Computed values

* wurtzite CoO(0001) with 5.7 bridging OH per nm² (a model of native cobalt oxide), tricarbonyl(trimethylenemethane)ruthenium adsorbed on a full inhibitor layer of acetylacetone (enol) (bound by Hacac + OH* → C5H7O2* + H2O; 2.8 per nm²), less one molecule per cell,, 1.40 nm² cell: transition-state theory on r2SCAN+rVV10 (remark: not checked against measurements; with estimated vibrations) Arrhenius activation energy of molecular desorption (250 °C) 0.59 eV, log10 of the prefactor of molecular desorption in s⁻¹ (250 °C) 17.6, log10 of the rate constant of molecular desorption in s⁻¹ (150 °C) 10.5, log10 of the rate constant of molecular desorption in s⁻¹ (250 °C) 11.9, log10 of the rate constant of molecular desorption in s⁻¹ (350 °C) 12.8
* clean TiN (100) facet, MoOCl4 adsorbed, 1.16 nm² cell: transition-state theory on rev-vdW-DF2//r2SCAN+rVV10 (remark: not checked against measurements; the adsorbed molecule has a nearly broken bond) Arrhenius activation energy of molecular desorption (250 °C) 4.94 eV, log10 of the rate constant of molecular desorption in s⁻¹ (150 °C) -40.3, log10 of the rate constant of molecular desorption in s⁻¹ (250 °C) -29.1, log10 of the rate constant of molecular desorption in s⁻¹ (350 °C) -21.4, log10 of the rate constant of molecular desorption in s⁻¹ (450 °C) -15.9
* bare TiSi2(001) in the C54 phase, (ethylcyclopentadienyl)(pyrrolyl)ruthenium adsorbed, 1.57 nm² cell: transition-state theory on optB88-vdW//r2SCAN+rVV10 (remark: not checked against measurements; the adsorbed molecule has a nearly broken bond; the slab has a lower form) Arrhenius activation energy of molecular desorption (250 °C) 4.25 eV, log10 of the rate constant of molecular desorption in s⁻¹ (150 °C) -32.0, log10 of the rate constant of molecular desorption in s⁻¹ (250 °C) -22.3, log10 of the rate constant of molecular desorption in s⁻¹ (350 °C) -15.8, log10 of the rate constant of molecular desorption in s⁻¹ (450 °C) -11.1
* amorphous Si3N4 with 4.3 NH2 and 4.3 NH per nm², HfCl4 adsorbed on a full inhibitor layer of trichloro(propyl)silane (bound by Si(nPr)Cl3 + H* → SiC3H7Cl2* + HCl; 2.6 per nm²), 1.16 nm² cell: transition-state theory on ωB97M-V//r2SCAN+rVV10 (remark: not checked against measurements; one patch of a glass that a learned potential made; the slab has a lower form; with estimated vibrations) Arrhenius activation energy of molecular desorption (250 °C) 0.78 eV, log10 of the rate constant of molecular desorption in s⁻¹ (150 °C) 9.5, log10 of the rate constant of molecular desorption in s⁻¹ (250 °C) 11.3, log10 of the rate constant of molecular desorption in s⁻¹ (350 °C) 12.5
* amorphous SiO2 with 4.1 OH/nm², methoxo(methyl)bis(methylcyclopentadienyl)hafnium adsorbed on a full inhibitor layer of trimethoxy(propyl)silane (bound by Si(nPr)(OMe)3 + H* → SiC5H13O2* + CH4O; 2.8 per nm²), less one molecule per cell,, 1.45 nm² cell: transition-state theory on ωB97M-V//r2SCAN+rVV10 (remark: not checked against measurements; one patch of a glass that a learned potential made; the slab has a lower form; with estimated vibrations) Arrhenius activation energy of molecular desorption (250 °C) 0.91 eV, log10 of the rate constant of molecular desorption in s⁻¹ (150 °C) 7.8, log10 of the rate constant of molecular desorption in s⁻¹ (250 °C) 10.0, log10 of the rate constant of molecular desorption in s⁻¹ (350 °C) 11.4
* clean Pt(111) surface, MoCl5 adsorbed on a full inhibitor layer of acetic acid (bound by AcOH → C2H3O2* + ½ H2; 7.2 per nm²), 1.67 nm² cell: transition-state theory on r2SCAN+rVV10 (remark: not checked against measurements; each molecule is taken to wait as the bound ion; the adsorbed precursor is ionized, so this holds only at about one per cell; with estimated vibrations) Arrhenius activation energy of molecular desorption (400 °C) 1.40 eV, log10 of the prefactor of molecular desorption in s⁻¹ (400 °C) 16.8, log10 of the rate constant of molecular desorption in s⁻¹ (250 °C) 3.4, log10 of the rate constant of molecular desorption in s⁻¹ (400 °C) 6.4, log10 of the rate constant of molecular desorption in s⁻¹ (550 °C) 8.3
* clean W(110) surface, (diisopropylamino)silane adsorbed on a full inhibitor layer of (dimethylamino)trimethylsilane (bound by SiMe3(NMe2) → SiC5H14N* + ½ H2; 2.0 per nm²), 1.48 nm² cell: transition-state theory on optB88-vdW//r2SCAN+rVV10 (remark: not checked against measurements; the inhibitors move aside, over an unknown barrier; with estimated vibrations) Arrhenius activation energy of molecular desorption (250 °C) 0.99 eV, log10 of the rate constant of molecular desorption in s⁻¹ (150 °C) 6.9, log10 of the rate constant of molecular desorption in s⁻¹ (250 °C) 9.2, log10 of the rate constant of molecular desorption in s⁻¹ (350 °C) 10.7
* amorphous MoO3 with an OH density of 4.1 nm⁻², as a model of native Mo oxide, bis(acetylacetonato)dicarbonylruthenium adsorbed, 1.46 nm² cell: transition-state theory on optB88-vdW//r2SCAN+rVV10 (remark: not checked against measurements; one patch of a glass that a learned potential made) Arrhenius activation energy of molecular desorption (250 °C) 1.27 eV, log10 of the rate constant of molecular desorption in s⁻¹ (150 °C) 4.6, log10 of the rate constant of molecular desorption in s⁻¹ (250 °C) 7.5, log10 of the rate constant of molecular desorption in s⁻¹ (350 °C) 9.5, log10 of the rate constant of molecular desorption in s⁻¹ (450 °C) 10.9
* amorphous HfO2 with 6.7 OH/nm², bis(2,4-dimethylpentadienyl)ruthenium adsorbed, 1.19 nm² cell: transition-state theory on ωB97M-V//r2SCAN+rVV10 (remark: not checked against measurements; one patch of a glass that a learned potential made) Arrhenius activation energy of molecular desorption (250 °C) 1.52 eV, log10 of the rate constant of molecular desorption in s⁻¹ (150 °C) -0.2, log10 of the rate constant of molecular desorption in s⁻¹ (250 °C) 3.2, log10 of the rate constant of molecular desorption in s⁻¹ (350 °C) 5.6, log10 of the rate constant of molecular desorption in s⁻¹ (450 °C) 7.2
* amorphous TiO2 with 4.1 OH per nm², butylphosphonic acid adsorbed, 1.46 nm² cell: transition-state theory on rev-vdW-DF2//r2SCAN+rVV10 (remark: not checked against measurements; one patch of a glass that a learned potential made) Arrhenius activation energy of molecular desorption (250 °C) 1.88 eV, log10 of the rate constant of molecular desorption in s⁻¹ (150 °C) -1.3, log10 of the rate constant of molecular desorption in s⁻¹ (250 °C) 3.0, log10 of the rate constant of molecular desorption in s⁻¹ (350 °C) 5.9, log10 of the rate constant of molecular desorption in s⁻¹ (450 °C) 8.0
* clean Cu(111) surface, bis(ethylcyclopentadienyl)ruthenium adsorbed on a full inhibitor layer of 2,2,6,6-tetramethyl-3,5-heptanedione (enol) (bound by Hthd → C11H19O2* + ½ H2; 1.3 per nm²), less one molecule per cell,, 1.48 nm² cell: transition-state theory on r2SCAN+rVV10 (remark: not checked against measurements; the inhibitors move aside, over an unknown barrier; with estimated vibrations) Arrhenius activation energy of molecular desorption (250 °C) 1.07 eV, log10 of the prefactor of molecular desorption in s⁻¹ (250 °C) 18.2, log10 of the rate constant of molecular desorption in s⁻¹ (150 °C) 5.5, log10 of the rate constant of molecular desorption in s⁻¹ (250 °C) 8.0, log10 of the rate constant of molecular desorption in s⁻¹ (350 °C) 9.6
* clean Ru(0001) surface, tricarbonyl(trimethylenemethane)ruthenium adsorbed on a full inhibitor layer of bis(dimethylamino)dimethylsilane (bound by SiMe2(NMe2)2 → SiC6H17N2* + ½ H2; 1.9 per nm²), less one molecule per cell,, 1.57 nm² cell: transition-state theory on rev-vdW-DF2//r2SCAN+rVV10 (remark: not checked against measurements; with estimated vibrations) Arrhenius activation energy of molecular desorption (250 °C) 2.77 eV, log10 of the rate constant of molecular desorption in s⁻¹ (150 °C) -14.8, log10 of the rate constant of molecular desorption in s⁻¹ (250 °C) -8.5, log10 of the rate constant of molecular desorption in s⁻¹ (350 °C) -4.2
* amorphous Ta2O5 with 4.7 OH/nm², (ethylcyclopentadienyl)(pyrrolyl)ruthenium adsorbed, 1.27 nm² cell: transition-state theory on optB88-vdW//r2SCAN+rVV10 (remark: not checked against measurements; one patch of a glass that a learned potential made; the slab has a lower form) Arrhenius activation energy of molecular desorption (250 °C) 2.01 eV, log10 of the rate constant of molecular desorption in s⁻¹ (150 °C) -5.2, log10 of the rate constant of molecular desorption in s⁻¹ (250 °C) -0.6, log10 of the rate constant of molecular desorption in s⁻¹ (350 °C) 2.5, log10 of the rate constant of molecular desorption in s⁻¹ (450 °C) 4.7
* Cu2O(100) with 5.6 bridging OH per nm² (a model of copper's native oxide), MoCl5 adsorbed on a full inhibitor layer of butanethiol (bound by BuSH + OH* → C4H9S* + H2O; 5.6 per nm²), less one molecule per cell,, 1.43 nm² cell: transition-state theory on rev-vdW-DF2//r2SCAN+rVV10 (remark: not checked against measurements; with estimated vibrations) Arrhenius activation energy of molecular desorption (400 °C) 0.90 eV, log10 of the rate constant of molecular desorption in s⁻¹ (250 °C) 9.4, log10 of the rate constant of molecular desorption in s⁻¹ (400 °C) 11.4, log10 of the rate constant of molecular desorption in s⁻¹ (550 °C) 12.6
* amorphous Al2O3 with 7.2 OH/nm², tricarbonyl(cycloheptatriene)molybdenum adsorbed on a full inhibitor layer of acetylacetone (enol) (bound by Hacac + OH* → C5H7O2* + H2O; 3.6 per nm²), 1.11 nm² cell: transition-state theory on HSE06-D3(BJ)//r2SCAN+rVV10 (remark: not checked against measurements; one patch of a glass that a learned potential made; the slab has a lower form; with estimated vibrations) Arrhenius activation energy of molecular desorption (250 °C) 0.60 eV, log10 of the rate constant of molecular desorption in s⁻¹ (150 °C) 10.8, log10 of the rate constant of molecular desorption in s⁻¹ (250 °C) 12.2, log10 of the rate constant of molecular desorption in s⁻¹ (350 °C) 13.1
* clean Mo(110) surface, MoCl5 adsorbed on a full inhibitor layer of trimethylamine (bound by NMe3 → C3H8N* + ½ H2; 3.3 per nm²), 1.54 nm² cell: transition-state theory on rev-vdW-DF2//r2SCAN+rVV10 (remark: not checked against measurements; the inhibitors move aside, over an unknown barrier; with estimated vibrations) Arrhenius activation energy of molecular desorption (400 °C) 3.86 eV, log10 of the rate constant of molecular desorption in s⁻¹ (250 °C) -19.1, log10 of the rate constant of molecular desorption in s⁻¹ (400 °C) -10.8, log10 of the rate constant of molecular desorption in s⁻¹ (550 °C) -5.6